Calculations on a neutral tantalum antisite on the niobium site (TaNb) in ordered Ta₀.₅Nb₀.₅Mo₃ (P4/mmm) (32-atom supercell, elemental reference states) with r2SCAN+SOC yield a formation energy E_f of -0.1 eV.
With DFT (PBEsol), we obtain for a neutral calcium antisite on the copper site (CaCu) (site 1 of 3) in Ca₂Cu₄GaSi₃ (P4̄m2) (30-atom supercell, elemental reference states) (remark: doubtful) a formation energy E_f of 2.0 eV.
Calculations on a neutral lanthanum antisite on the platinum site (LaPt) in CaLaPt₂Ni₆B₂ (P6/mmm) (36-atom supercell, elemental reference states) with r2SCAN+rVV10 yield a formation energy E_f of 1.1 eV.
Calculations on a neutral gold vacancy (VAu) in ZrRhPdAu (Pmmm) (32-atom supercell, elemental reference states) with r2SCAN meta-GGA yield a formation energy E_f of 1.7 eV.
With DFT (PBEsol), we obtain for a neutral selenium vacancy (VSe) (3-fold site) in Mo₆SnSe₈ (R3̄) (30-atom supercell, elemental reference states) a formation energy E_f of 2.7 eV.
Calculations on a neutral selenium vacancy (VSe) (next to 2 Nb and 1 Pd) in PdNb₂S₂Se₄ (C2/m) (27-atom supercell, elemental reference states) with TM (remark: doubtful: it includes the strain energy of another functional's geometry) yield a formation energy E_f of 2.7 eV.
With MACE-MPA-0 (machine-learned potential), we obtain for a neutral K vacancy in KBaSb (P31m) (27-atom cell, from the pure elements) a formation energy E_f of 0.8 eV.
With PET-OMat-S (machine-learned potential), we obtain for a neutral Ca vacancy in SrCa2LaNi (P4/mmm) (30-atom cell, from the pure elements) a formation energy E_f of 0.9 eV.
With DFT (PBEsol), we obtain for a neutral fluorine vacancy (VF) in a sheet of ZrP₂O₆F₂ (33-atom supercell, elemental reference states) a formation energy E_f of 5.3 eV.
Calculations on a neutral platinum vacancy (VPt) in ScPt₂Ag (I4/mmm) (32-atom supercell, elemental reference states) with DFT (PBEsol) yield a formation energy E_f of 2.2 eV.
With HSE06 hybrid DFT, we obtain for a neutral N interstitial in Y3Sc5N8 (Cm) (32-atom cell, from the pure elements) (remark: doubtful: it includes the strain energy of another functional's geometry) a formation energy E_f of 3.0 eV.
Calculations on a neutral titanium vacancy (VTi) in ordered MgZr₀.₅Ti₀.₅N₂ (P2/m) (48-atom supercell, elemental reference states) with r2SCAN+D3(BJ) yield a formation energy E_f of 11.4 eV.
With r2SCAN meta-GGA, we obtain for neutral hydrogen at an interstitial site (Hᵢ) in CaInCl₃ (Cmcm) (30-atom supercell, elemental reference states) (remark: doubtful: it includes the strain energy of another functional's geometry) a formation energy E_f of 1.5 eV.
With HSE06 hybrid DFT, we obtain for a neutral Bi-on-As antisite in Ga4AsBi3 (P-43m) (32-atom cell, from the pure elements) (remark: doubtful: it includes the strain energy of another functional's geometry) a formation energy E_f of 0.5 eV.
Calculations on a neutral nitrogen vacancy (VN) (site 3 of 5) in ordered Ga₀.₄Al₀.₆N (R3m) (40-atom supercell, elemental reference states) with DFT (PBEsol) yield a formation energy E_f of 3.7 eV.
With HSE06 hybrid DFT, we obtain for a neutral nickel vacancy (VNi) in NiAl₄ (I4/mmm) (aluminum-rich, 45 atoms/cell) (remark: doubtful: it includes the strain energy of another functional's geometry) a formation energy E_f of 0.1 eV.
Calculations on a neutral selenium vacancy (VSe) (next to 2 Ag and 1 Se) in CsAgSe₄ (P2₁2₁2₁) (24-atom supercell, elemental reference states) with DFT (PBEsol) yield a formation energy E_f of 0.7 eV.
Calculations on a neutral tin antisite on the selenium site (SnSe) in K₂SnSeTe (P1̄) (30-atom supercell, elemental reference states) with DFT (PBEsol) yield a formation energy E_f of 3.1 eV.
Calculations on a neutral barium self-interstitial (Baᵢ) in BaGa (R3̄m) (barium-rich, 28 atoms/cell) with MS0 (remark: doubtful: it includes the strain energy of another functional's geometry) yield a formation energy E_f of 1.6 eV.
With r2SCAN meta-GGA, we obtain for a neutral Ag interstitial in Ca2AgN (Cmcm) (32-atom cell, from the pure elements) a formation energy E_f of 0.4 eV.
With OFR2, we obtain for a neutral W vacancy in ZrTiW2Si8 (C222) (24-atom cell, from the pure elements) (remark: doubtful: it includes the strain energy of another functional's geometry) a formation energy E_f of 2.6 eV.
Calculations on a neutral calcium vacancy (VCa) (site 3 of 3) in Ba₅Sr₂Ca₅ (C2/m) (36-atom supercell, elemental reference states) with r2SCAN meta-GGA yield a formation energy E_f of 0.9 eV.
Calculations on a neutral arsenic antisite on the nickel site (AsNi) in niccolite (nickel monoarsenide) (nickel-rich, 32 atoms/cell) with DFT-LDA (remark: doubtful: it includes the strain energy of another functional's geometry) yield a formation energy E_f of 2.3 eV.
Calculations on a neutral uranium vacancy (VU) in U₄Re₇Si₆ (Im3̄m) (34-atom supercell, elemental reference states) with HSE06 hybrid DFT (remark: doubtful: it includes the strain energy of another functional's geometry) yield a formation energy E_f of 4.6 eV.
Calculations on a neutral Te vacancy (site 4 of 4) in Cd3STe2 (P3m1) (48-atom cell, from the pure elements) with HSE06 hybrid DFT (remark: doubtful: it includes the strain energy of another functional's geometry) yield a formation energy E_f of 2.9 eV.
Calculations on a neutral palladium vacancy (VPd) (next to 8 Pd and 4 Ta) in TaPd₆Bi (P4/mmm) (32-atom supercell, elemental reference states) with HSE06 hybrid DFT (remark: doubtful: it includes the strain energy of another functional's geometry) yield a formation energy E_f of 2.1 eV.
Calculations on a neutral iridium antisite on the aluminum site (Ir_Al) in V₆IrAl (Pm3̄) (32-atom supercell, elemental reference states) with DFT (PBEsol) yield a formation energy E_f of -1.0 eV.
Calculations on a neutral titanium vacancy (VTi) (8-fold site) in Ti₅Ta₅Si₆ (Amm2) (32-atom supercell, elemental reference states) with r2SCAN+SOC (remark: doubtful: it includes the strain energy of another functional's geometry) yield a formation energy E_f of 2.7 eV.
With HSE06 hybrid DFT, we obtain for a neutral carbon self-interstitial (Cᵢ) in Ti₃Nb₂Al₂C₃ (R3̄m) (40-atom supercell, elemental reference states) (remark: doubtful: it includes the strain energy of another functional's geometry) a formation energy E_f of 1.5 eV.
With r2SCAN+rVV10, we obtain for a neutral zirconium antisite on the chromium site (ZrCr) in ZrTi₃CrC₅ (R3m) (40-atom supercell, elemental reference states) a formation energy E_f of -2.5 eV.
Calculations on a neutral cadmium self-interstitial (Cdᵢ) in Cd₅ZnS₃Se₃ (Pm) (24-atom supercell, elemental reference states) with HSE06 hybrid DFT (remark: doubtful: it includes the strain energy of another functional's geometry) yield a formation energy E_f of 3.0 eV.
With DFT (PBEsol), we obtain for a neutral silicon self-interstitial (Siᵢ) in ordered Sn₀.₀₆₂₅Ge₀.₁₈₇₅Si₀.₇₅ (Cm) (48-atom supercell, elemental reference states) a formation energy E_f of 2.2 eV.